According to HSEsol+SOC, Pt substituting for Pd in LaPdP (space group P63/mmc) (1 in 8) (remark: doubtful) has a DOS near E_F (about ±0.4 eV) of 0.211 states/eV per atom.

At the DFT (LDA) level, V_{Au}^{0} (site 1 of 3) in orthorhombic Au5 Mn1 Zn2 (space group No. 55) (32-atom cell) shows a DOS near E_F (about ±0.4 eV) of 0.406 states/eV per atom, a spin polarization P close to the Fermi level of -23.22 %, a total magnetic moment per cell of 15.74 μ_B and a maximum local spin moment of 3.956 μ_B.

At the r²SCAN+SOC level, V_{N}^{0} (next to 2 Hf and 4 Ti) in tetragonal ordered Hf0.75Ti0.25N (space group No. 123) (32-atom cell) shows a DOS near E_F (about ±0.4 eV) of 0.333 states/eV per atom.

At the GAM level, Ag_{Mg} in tetragonal Ba1 Ga1 Mg1 (space group No. 129) (1 in 8) shows a DOS near E_F (about ±0.4 eV) of 0.811 states/eV per atom.